When TiNb2Mn3 [P4/mmm] is calculated with PBEsol+DMFT, the largest lasting moment of a d shell in the paramagnet is 0.260 μB, the largest instantaneous moment of a d shell is 1.886 μB and the mass enhancement of the quasiparticles is 1.361. When LaNiSn2 [Cmcm] (biaxial ε_∥ = +1.6%, (001) plane) is calculated with PBEsol+DMFT, the largest lasting moment of a d shell in the paramagnet is 0.065 μB, the largest instantaneous moment of a d shell is 0.957 μB and the mass enhancement of the quasiparticles is 1.137. We ran PBEsol+DMFT on NiB4 [R-3m] (biaxial ε_∥ = -1.6%, (0001) plane) and found that its largest lasting moment of a d shell in the paramagnet is 0.031 μB, its largest instantaneous moment of a d shell is 1.048 μB and its mass enhancement of the quasiparticles is 1.062. We ran PBEsol+DMFT on VSn2SSe5 [P3m1] and found that its largest lasting moment of a d shell in the paramagnet is 1.251 μB, its largest instantaneous moment of a d shell is 2.079 μB and its mass enhancement of the quasiparticles is 2.000. When Mo3NP [Cmcm] is calculated with PBEsol+DMFT, the largest lasting moment of a d shell in the paramagnet is 0.146 μB, the largest instantaneous moment of a d shell is 1.763 μB and the mass enhancement of the quasiparticles is 1.168. We ran PBEsol+DMFT on Tl2FeF5 [P4/mmm] and found that its largest lasting moment of a d shell in the paramagnet is 4.796 μB and its largest instantaneous moment of a d shell is 4.815 μB. When Fe14AlGe [Cmmm] is calculated with PBEsol+DMFT, the largest lasting moment of a d shell in the paramagnet is 2.073 μB and the largest instantaneous moment of a d shell is 2.458 μB. We ran PBEsol+DMFT on TaMoCo5Pt [C2] and found that its largest lasting moment of a d shell in the paramagnet is 0.322 μB, its largest instantaneous moment of a d shell is 1.775 μB and its mass enhancement of the quasiparticles is 1.546. When CoPtNiSi3 [Pmm2] is calculated with PBEsol+DMFT, the largest lasting moment of a d shell in the paramagnet is 0.116 μB, the largest instantaneous moment of a d shell is 1.321 μB and the mass enhancement of the quasiparticles is 1.135. When Ti3MnPd4 [P4/mmm] is calculated with PBEsol+DMFT, the largest lasting moment of a d shell in the paramagnet is 0.306 μB, the largest instantaneous moment of a d shell is 1.907 μB and the mass enhancement of the quasiparticles is 1.195. We ran PBEsol+DMFT on ReVS4 [R3m] and found that its largest lasting moment of a d shell in the paramagnet is 0.378 μB, its largest instantaneous moment of a d shell is 1.827 μB and its mass enhancement of the quasiparticles is 1.119. When HfFeRhIn [F-43m] is calculated with PBEsol+DMFT, the largest lasting moment of a d shell in the paramagnet is 0.366 μB, the largest instantaneous moment of a d shell is 1.760 μB and the mass enhancement of the quasiparticles is 1.610. When FePt2Cd [P4/mmm] is calculated with PBEsol+DMFT, the largest lasting moment of a d shell in the paramagnet is 2.751 μB and the largest instantaneous moment of a d shell is 2.927 μB. We ran PBEsol+DMFT on TaNb2Mo3 [P2/m] and found that its largest lasting moment of a d shell in the paramagnet is 0.098 μB, its largest instantaneous moment of a d shell is 1.763 μB and its mass enhancement of the quasiparticles is 1.079. When InPd4BiSb2 [Cm] (Cm order) is calculated with PBEsol+DMFT, the largest lasting moment of a d shell in the paramagnet is 0.019 μB, the largest instantaneous moment of a d shell is 0.715 μB and the mass enhancement of the quasiparticles is 1.014. When Co7Sn [Fm-3m] is calculated with PBEsol+DMFT, the largest lasting moment of a d shell in the paramagnet is 1.095 μB, the largest instantaneous moment of a d shell is 1.741 μB and the mass enhancement of the quasiparticles is 2.506. We ran PBEsol+DMFT on LiNbO3-type zinc metatitanate [R3c] and found that its largest lasting moment of a d shell in the paramagnet is 0.000 μB and its largest instantaneous moment of a d shell is 1.169 μB. We ran PBEsol+DMFT on Hf3Pt2NiAl3 [P-62m] and found that its largest lasting moment of a d shell in the paramagnet is 0.019 μB, its largest instantaneous moment of a d shell is 0.983 μB and its mass enhancement of the quasiparticles is 1.020. When Co5Al [P-62m] is calculated with PBEsol+DMFT, the largest lasting moment of a d shell in the paramagnet is 0.611 μB, the largest instantaneous moment of a d shell is 1.534 μB and the mass enhancement of the quasiparticles is 1.946. We ran PBEsol+DMFT on NiAgIr6 [P4/mmm] and found that its largest lasting moment of a d shell in the paramagnet is 0.278 μB, its largest instantaneous moment of a d shell is 1.084 μB and its mass enhancement of the quasiparticles is 1.117. We ran PBEsol+DMFT on MgTaCo2 [Fm-3m] (on the lattice of MgTaRu2) and found that its largest lasting moment of a d shell in the paramagnet is 0.466 μB, its largest instantaneous moment of a d shell is 1.478 μB and its mass enhancement of the quasiparticles is 1.886. When MgPt5Pd2 [I4/mmm] is calculated with PBEsol+DMFT, the largest lasting moment of a d shell in the paramagnet is 0.042 μB, the largest instantaneous moment of a d shell is 0.726 μB and the mass enhancement of the quasiparticles is 1.026. We ran PBEsol+DMFT on LaFeO3 [Imma] (-1.6% biaxial strain in the (001) plane) and found that its largest lasting moment of a d shell in the paramagnet is 4.622 μB and its largest instantaneous moment of a d shell is 4.656 μB. We ran PBEsol+DMFT on Ru2CoSn [F-43m] (lattice parameters set to Fe2CoSn values) and found that its largest lasting moment of a d shell in the paramagnet is 0.866 μB, its largest instantaneous moment of a d shell is 1.601 μB and its mass enhancement of the quasiparticles is 2.079.